Calculated properties

DFT-PBEsol predicts that a vacancy of N next to interstitial H in h-BN (space group P63/mmc) (at the measured lattice, charge -1, C1 but nearly Cs symmetry) has a H–B bond length at the defect of 1.189 angstrom.